Calculated properties

Calculations on ThCe2K3Se6 (C2/m, #12) with r2SCAN+rVV10 yield a states at the Fermi level of 0.68 per eV per atom. With r2SCAN+U+rVV10, we obtain for V3SeBr7 (Cm) a net moment of 0.5 μB/atom. With DFT (r2SCAN), we obtain for La2Ru2Ga2B (C2/m) a colour CIELAB (L*) of 74, a colour CIELAB (a*) of 0.00, a colour CIELAB (b*) of 0.00 and a colour CIELAB (C*) of 0.00. Calculations on Al7Zn (Fm-3m, #225) with DFT (r2SCAN) yield an electrons per atom (filled shells, Zn 3d) of 9.9, a band centre from the Fermi level (filled shells, Zn 3d) of -7.99 eV, an electrons per atom (filled shells, Al 3p) of 2.2 and a band centre from the Fermi level (filled shells, Al 3p) of -4.61 eV.